Relaxed structures from a DFT study of the aqueous equilibrium [Ce(SO4)(H2O)7]²⁺ + H2O ⇌ [Ce(SO4)(OH)(H2O)7]⁺ + H⁺; ligand, in any protonation state: sulfate

They can include metastable forms and fragments. Learned potentials proposed many of the starting structures.

A dissolved species with 12 outer waters (1 Ce, 38 H, 23 O and 1 S atoms, charge +2, singlet), relaxed in B3LYP-D4 in a continuum of water:
63
pbc="F F F"
Ce 0.493 0.244 -0.551
O 2.209 0.21 1.122
S 3.453 0.017 0.261
O 2.816 0.115 -1.122
O 4.419 1.073 0.472
O 3.973 -1.33 0.467
O -0.503 0.691 1.681
O -1.46 -1.073 -0.184
O 1.227 -2.132 -0.003
O 1.165 2.542 0
O 0.738 1.702 -2.536
O 0.264 -1.03 -2.614
O -1.568 1.533 -1.128
H -1.375 2.499 -1.219
H 1.172 2.717 0.973
H 1 -2.785 -0.717
H 0.144 1.506 -3.277
H 0.197 -2.013 -2.509
H -2.125 -1.349 -0.868
H -0.063 1.455 2.145
H -1.368 -1.831 0.455
H 2.176 -2.246 0.193
H 1.658 1.759 -2.917
H -2.249 1.456 -0.415
H -1.455 0.933 1.575
H -0.544 -0.724 -3.094
H 0.563 3.21 -0.403
O 2.548 1.687 4.517
H 2.288 1.836 5.438
H 2.389 0.722 4.349
O -2.12 -4.287 -0.942
H -2.601 -3.53 -1.336
H -1.928 -4.005 -0.027
O 2.11 -0.888 3.712
H 2.164 -0.597 2.778
H 1.163 -1.118 3.826
O 0.274 -3.644 -1.993
H -0.594 -4.001 -1.66
H 0.716 -4.355 -2.48
O -3.114 1.306 1.107
H -3.757 0.585 1.193
H -3.549 2.092 1.471
O 0.879 2.748 2.699
H 1.505 2.423 3.404
H 0.413 3.511 3.072
O -0.666 -1.349 3.571
H -0.682 -0.586 2.948
H -1.286 -1.123 4.281
O -2.074 0.084 -3.467
H -2.299 0.567 -4.276
H -2.025 0.748 -2.743
O -0.755 4.138 -1.171
H -1.23 4.799 -0.643
H -0.553 4.573 -2.015
O -0.994 -3.129 1.499
H -0.065 -3.068 1.205
H -1.001 -2.635 2.352
O -3.25 -1.902 -2.021
H -2.978 -1.247 -2.707
H -4.163 -1.676 -1.789
O 3.308 1.765 -3.275
H 3.446 1.105 -2.565
H 3.522 1.303 -4.1

A dissolved species with 12 outer waters (1 Ce, 38 H, 23 O and 1 S atoms, charge +2, singlet), relaxed in B3LYP-D4 in a continuum of water:
63
pbc="F F F"
Ce -0.328 0.523 -1.257
O -0.879 0.919 -3.344
S -0.357 1.483 -4.702
O -0.054 2.901 -4.448
O 0.864 0.715 -5.002
O -1.41 1.288 -5.684
O 1.769 0.396 -2.448
O -0.247 -1.752 -2.299
O -2.688 -0.057 -1.125
O -1.401 2.028 0.254
O 0.293 2.823 -1.751
O 1.486 0.77 0.359
O -0.593 -1.249 0.519
H 2.427 -0.344 -2.284
H 1.638 0.441 -3.426
H 0.445 -2.372 -1.91
H -0.047 -1.69 -3.247
H -2.861 -1.01 -1.364
H -3.107 0.1 -0.246
H -2.16 1.698 0.798
H -0.85 2.653 0.806
H 1.105 3.151 -1.289
H 0.337 3.049 -2.709
H 1.194 0.844 1.311
H 1.983 1.605 0.183
H 0.283 -1.633 0.796
H -1.131 -1.986 0.186
O 0.207 3.532 1.769
H -0.145 4.285 2.302
H 0.41 2.798 2.393
O 0.711 1.101 2.922
H -0.109 0.568 3.09
H 1.345 0.855 3.613
O 1.612 -3.31 -1.27
H 1.531 -4.293 -1.334
H 1.719 -3.079 -0.322
O -2.846 -2.619 -1.877
H -2.913 -3.255 -1.148
H -1.884 -2.543 -2.069
O 1.891 -2.012 1.147
H 2.144 -2.221 2.059
H 2.26 -1.13 0.956
O 1.37 -6.011 -1.582
H 2.111 -6.525 -1.223
H 0.583 -6.391 -1.16
O 2.242 3.369 -0.001
H 3.012 3.954 0.044
H 1.618 3.638 0.719
O -1.562 -0.382 2.987
H -1.259 -0.847 2.176
H -1.692 -1.073 3.68
O -3.442 0.722 1.406
H -4.251 1.1 1.782
H -2.938 0.3 2.147
O 3.502 -1.581 -2.184
H 2.926 -2.324 -1.881
H 4.162 -1.464 -1.484
O -0.779 5.701 3.13
H -0.144 6.093 3.751
H -1.561 5.508 3.672
O -1.964 -2.21 4.997
H -2.433 -3.013 4.717
H -1.144 -2.536 5.399

A dissolved species with 12 outer waters (1 Ce, 38 H, 23 O and 1 S atoms, charge +2, singlet), relaxed in B3LYP-D4 in a continuum of water:
63
pbc="F F F"
Ce -0.14 0.21 -0.91
O -0.437 0.045 -3.083
S 0.214 0.307 -4.469
O 0.492 1.75 -4.514
O 1.466 -0.484 -4.468
O -0.724 -0.137 -5.485
O 2.072 -0.207 -1.781
O 0.082 -2.25 -1.194
O -2.512 -0.346 -1.111
O -1.516 1.923 0.084
O 0.583 2.328 -1.831
O 1.441 0.997 0.799
O -0.666 -0.927 1.193
H 2.608 -0.86 -1.255
H 2.098 -0.455 -2.732
H 0.6 -2.655 -0.479
H 0.493 -2.565 -2.056
H -2.643 -1.327 -1.248
H -3.01 -0.127 -0.296
H -2.266 1.598 0.635
H -0.991 2.581 0.619
H 1.517 2.602 -1.594
H 0.557 2.313 -2.818
H 1.428 0.667 1.734
H 2.406 1.054 0.571
H 0.11 -1.474 1.49
H -1.477 -1.498 1.266
O -2.633 -3.028 -1.162
H -2.85 -2.994 -0.207
H -1.653 -2.997 -1.182
O 1.628 -2.133 1.939
H 1.764 -1.448 2.633
H 1.619 -2.986 2.4
O -1.172 0.821 3.297
H -1.083 1.733 2.978
H -1.013 0.266 2.5
O 4.099 0.988 0.285
H 4.64 1.195 1.062
H 4.116 0.008 0.19
O -3.552 0.559 1.398
H -3.123 0.647 2.269
H -4.432 1.009 1.476
O -5.99 1.766 1.508
H -5.935 2.734 1.469
H -6.483 1.583 2.323
O 3.098 3.045 -1.341
H 3.543 2.349 -0.811
H 3.165 3.851 -0.807
O 1.052 -3.06 -3.514
H 1.273 -2.219 -3.973
H 1.889 -3.545 -3.452
O 1.545 0.17 3.401
H 0.634 0.432 3.665
H 2.153 0.666 3.971
O 3.475 -1.676 -0.056
H 4.001 -2.463 -0.265
H 2.859 -1.933 0.674
O 0.24 3.497 1.337
H 0.152 3.645 2.291
H 0.859 2.741 1.248
O -3.014 -2.234 1.496
H -3.167 -2.677 2.345
H -3.489 -1.378 1.548

A dissolved species (1 Ce, 13 H, 11 O and 1 S atoms, charge +1, singlet), relaxed in B3LYP-D4 in a continuum of water:
26
pbc="F F F"
Ce 0.093 0.537 0
O -1.294 -1.177 0.495
S -1.413 -2.402 1.43
O -2.633 -3.116 1.084
O -1.441 -1.863 2.806
O -0.197 -3.213 1.204
O -0.552 1.772 -2.106
O 0.814 2.403 0.561
O -0.093 0.436 2.474
O -2.114 1.641 0.446
O 2.318 0.777 -1.183
O 1.614 -1.302 0.69
O -0.001 -1.012 -2.021
H 0.058 1.653 -2.853
H -0.632 2.733 -1.989
H 1.301 3.038 0.009
H 0.743 0.499 2.962
H -0.55 -0.387 2.791
H -2.232 2.537 0.091
H -2.896 1.137 0.164
H 2.513 1.662 -1.53
H 2.521 0.159 -1.905
H 1.101 -2.134 0.873
H 2.304 -1.536 0.049
H 0.049 -1.952 -1.786
H 0.621 -0.889 -2.756

A dissolved species (1 Ce, 15 H, 12 O and 1 S atoms, charge +1, singlet), relaxed in B3LYP-D4 in a continuum of water:
29
pbc="F F F"
Ce 0.031 0.549 -0.145
O -1.502 -1.107 0.186
S -1.816 -2.298 1.111
O -3.052 -2.917 0.65
O -1.941 -1.738 2.476
O -0.657 -3.212 1.02
O 2.292 1.019 0.994
O -1.149 1.193 -2.273
O 0.267 2.625 -0.063
O -0.248 0.339 2.323
O -2.217 1.578 0.491
O 1.945 0.819 -1.798
O 1.39 -1.527 0.512
O 0.081 -1.215 -2.149
H 2.283 1.756 1.625
H 2.588 0.242 1.496
H -0.899 0.565 -2.971
H -0.978 2.082 -2.622
H 1.096 3.074 -0.299
H 0.57 0.147 2.809
H -0.884 -0.389 2.555
H -2.782 0.991 1.019
H -2.149 2.404 0.997
H 2.639 1.4 -1.447
H 1.692 1.196 -2.656
H 0.76 -2.274 0.688
H 1.949 -1.823 -0.225
H -0.286 -2.062 -1.85
H 0.98 -1.416 -2.454

A dissolved species (1 Ce, 11 H, 10 O and 1 S atoms, charge +1, singlet), relaxed in B3LYP-D4 in a continuum of water:
23
pbc="F F F"
Ce -0.124 0.235 0.291
O 1.76 -0.368 -1.136
S 1.902 -1.822 -0.727
O 1.389 -2.688 -1.791
O 0.938 -1.865 0.457
O 3.256 -2.137 -0.316
O -1.673 -1.352 1.428
O -1.04 -1.224 -1.61
O -2.244 1.195 -0.636
O 0.557 2.275 -0.95
O 2.028 0.808 1.462
O -0.727 1.275 1.97
H 1.512 2.454 -0.971
H -2.722 1.76 -0.006
H -0.383 -1.879 -1.931
H 1.985 1.583 2.046
H -0.749 0.986 2.899
H -2.519 -0.986 1.733
H 0.136 3.104 -0.666
H -1.894 -2.151 0.922
H 2.816 0.932 0.909
H -2.905 0.574 -0.986
H -1.3 -0.709 -2.392

A dissolved species (1 Ce, 13 H, 11 O and 1 S atoms, charge +1, singlet), relaxed in B3LYP-D4 in a continuum of water:
26
pbc="F F F"
Ce 0.033 0.613 -0.065
O -1.47 -1.012 0.404
S -1.416 -2.415 1.055
O -2.691 -3.074 0.813
O -1.144 -2.187 2.486
O -0.283 -3.111 0.399
O -0.705 1.601 -2.23
O 0.907 2.388 0.547
O -0.212 0.409 2.418
O -2.076 1.884 0.371
O 2.111 0.734 -1.551
O 1.661 -1.144 0.713
O 0.13 -1.276 -1.806
H -0.089 1.496 -2.974
H -0.945 2.542 -2.212
H 1.657 2.842 0.128
H 0.589 0.589 2.937
H -0.503 -0.504 2.659
H -2.131 2.784 0.009
H -2.896 1.438 0.1
H 2.869 0.281 -1.147
H 2.423 1.63 -1.757
H 1.956 -1.024 1.63
H 1.218 -2.024 0.683
H 0.025 -2.129 -1.337
H 0.979 -1.331 -2.273

A dissolved species (1 Ce, 9 H, 9 O and 1 S atoms, charge +1, singlet), relaxed in B3LYP-D4 in a continuum of water:
20
pbc="F F F"
Ce 0.036 -0.269 -0.387
O 2.221 0.621 -0.315
S 2.8 -0.143 0.877
O 1.572 -0.984 1.24
O 3.898 -0.994 0.46
O 3.131 0.768 1.958
O -1.149 -1.748 1.191
O 0.052 1.624 -1.972
O 0.385 -1.722 -1.8
O -2.343 -0.066 -1.068
O -0.62 1.503 1.21
H -0.763 -1.903 2.068
H -2.103 -1.619 1.328
H -0.794 2.062 -2.161
H 0.702 2.333 -1.828
H 0.936 -2.515 -1.666
H -2.956 0.343 -0.434
H -2.783 -0.873 -1.385
H -1.283 1.254 1.877
H -0.937 2.329 0.807

A dissolved species (1 Ce, 11 H, 10 O and 1 S atoms, charge +1, singlet), relaxed in B3LYP-D4 in a continuum of water:
23
pbc="F F F"
Ce 0.136 0.748 -0.201
O -0.681 -1.705 -1.196
S 0.427 -1.858 -2.151
O 1.471 -2.856 -1.481
O 1.111 -0.552 -2.243
O 0.096 -2.474 -3.408
O 0.902 1.398 2.155
O -1.409 -0.541 1.416
O -1.6 1.091 -2.033
O 1.231 2.103 -0.747
O -1.529 2.496 0.659
O 1.785 -1.161 0.611
H 1.759 -2.447 -0.62
H 0.782 0.721 2.841
H 1.836 1.658 2.212
H -1.31 -1.504 1.337
H -1.31 -0.343 2.361
H -2.364 0.492 -2.001
H -1.973 1.985 -2.088
H -2.385 2.124 0.925
H -1.197 2.958 1.447
H 1.528 -1.501 1.486
H 2.693 -0.831 0.721

A dissolved species (1 Ce, 13 H, 11 O and 1 S atoms, charge +1, singlet), relaxed in B3LYP-D4 in a continuum of water:
26
pbc="F F F"
Ce 0.558 -0.577 0.431
O 1.243 1.334 -1.223
S 0.959 1.754 -2.594
O -0.528 2.384 -2.407
O 1.811 2.814 -3.08
O 0.804 0.633 -3.515
O -0.205 -3.008 0.682
O -1.425 -0.74 2.232
O -1.59 0.817 -0.254
O 1.338 -1.2 2.809
O 2.25 -1.14 0.015
O -0.173 -1.38 -1.882
O 1.055 1.61 1.679
H -0.924 2.628 -3.265
H -0.286 -3.503 -0.149
H -1.065 -3.099 1.123
H -1.405 0.002 2.859
H -2.296 -0.684 1.809
H -1.893 1.372 0.481
H -1.43 1.434 -0.995
H 2.091 -1.811 2.838
H 0.666 -1.587 3.393
H -1.138 -1.425 -1.977
H 0.134 -0.787 -2.605
H 0.918 2.387 1.114
H 0.531 1.774 2.48

A dissolved species (1 Ce, 9 H, 9 O and 1 S atoms, charge +1, singlet), relaxed in B3LYP-D4 in a continuum of water:
20
pbc="F F F"
Ce -0.456 -0.249 0.883
O 1.177 1.781 0.907
S 2.451 1.061 0.698
O 2.152 -0.373 0.893
O 2.825 1.239 -0.833
O 3.585 1.57 1.414
O -1.84 1.811 0.399
O 0.455 0.181 -1.616
O 0.21 -2.591 0.169
O -0.638 -0.411 2.685
O -2.667 -1.289 0.347
H 2.06 0.897 -1.375
H -1.35 2.583 0.072
H -2.593 1.702 -0.204
H -0.131 0.773 -2.119
H 0.493 -0.645 -2.127
H -0.38 -3.04 -0.459
H 1.102 -2.668 -0.207
H -3.071 -1.125 -0.521
H -3.385 -1.207 0.996

A dissolved species (1 Ce, 13 H, 11 O and 1 S atoms, charge +1, singlet), relaxed in B3LYP-D4 in a continuum of water:
26
pbc="F F F"
Ce 0.406 -0.248 0.115
O -1.734 2.867 -1.193
S -2.501 1.642 -0.884
O -1.594 0.791 0.031
O -2.728 0.836 -2.103
O -3.735 1.922 -0.164
O 2.117 -0.608 -0.995
O 1.57 1.263 1.714
O 0.784 1.975 -0.934
O -0.683 -2.491 -0.003
O -0.724 -0.614 2.39
O 1.771 -1.752 1.668
O -0.507 -0.662 -2.15
H 2.35 -0.294 -1.885
H 2.127 0.821 2.376
H 2.128 1.942 1.3
H -0.068 2.452 -1.115
H 1.282 1.965 -1.766
H -0.665 -2.901 -0.884
H -0.369 -3.169 0.618
H -0.169 -0.43 3.166
H -1.496 -0.031 2.48
H 1.269 -2.379 2.214
H 2.432 -2.287 1.198
H -1.352 -0.164 -2.313
H 0.091 -0.446 -2.882

A dissolved species (1 Ce, 11 H, 10 O and 1 S atoms, charge +1, singlet), relaxed in B3LYP-D4 in a continuum of water:
23
pbc="F F F"
Ce 0.257 -0.495 0.491
O 0.788 -0.109 -1.64
S 0.88 1.026 -2.691
O 1.279 0.432 -3.957
O -0.465 1.636 -2.746
O 1.879 1.98 -2.167
O 1.703 -1.593 1.461
O -0.187 0.822 2.548
O -1.765 -1.509 1.573
O -1.547 0.903 -0.419
O 1.778 1.434 0.455
O -0.209 -2.658 -0.667
H -2.353 -1.993 0.97
H -0.552 -3.385 -0.121
H -1.847 1.629 0.153
H -0.504 0.33 3.324
H 1.6 2.18 1.05
H 2.555 -1.847 1.063
H -1.286 1.305 -1.294
H -2.334 -0.884 2.051
H 1.918 1.807 -0.456
H -0.806 -2.595 -1.432
H -0.783 1.584 2.453

A dissolved species (1 Ce, 15 H, 12 O and 1 S atoms, charge +1, singlet), relaxed in B3LYP-D4 in a continuum of water:
29
pbc="F F F"
Ce 0.134 0.133 -0.316
O -1.615 1.449 0.251
S -3.032 1.431 0.851
O -2.88 1.035 2.268
O -3.604 2.764 0.705
O -3.79 0.407 0.097
O 0.59 -1.971 -1.89
O 1.031 2.519 -0.507
O 1.678 0.863 1.602
O -0.644 -0.45 2.095
O -0.308 0.735 -2.263
O 1.175 -1.976 0.713
O -1.864 -1.324 -0.576
O 2.51 0.014 -1.233
H 1.127 -1.744 -2.666
H -0.254 -2.293 -2.248
H 1.307 2.785 -1.398
H 1.775 2.728 0.08
H 1.313 0.409 2.381
H 2.601 0.571 1.527
H -1.49 0.014 2.32
H -0.807 -1.398 2.212
H 0.127 0.383 -3.057
H 1.512 -2.524 -0.015
H 1.912 -1.849 1.33
H -2.689 -0.807 -0.367
H -1.868 -2.087 0.024
H 3.05 -0.664 -0.794
H 3.001 0.845 -1.124
